Calculated properties

compound; space group; method; result
CaPdZn; Imma; DFT-PBEsol; "vL (polycrystal) 4.340 km s⁻¹; aggregate shear-wave velocity VS 2.134 km s⁻¹; elastic Debye temperature θD 270.3 K"
CaPdN; P4/mmm; DFT-PBEsol; ΔHf -0.62 eV/atom